DFT results

4H-SiC in No. 186, pair made of a vanadium-for-silicon substitution and a silicon vacancy, 4H polytype, charge -1, spin 1, on the hexagonal site of Si and the quasi-cubic site of Si, about Cs symmetry, nucleus: V with 4 C at 1.77 to 2.01 Å, part of the defect, 3.1 Å from the atom with the most spin; DD-PBE0 on HSE06 geometries (remark: not checked against measurements); ⁵¹V quadrupolar coupling constant: 6.96 MHz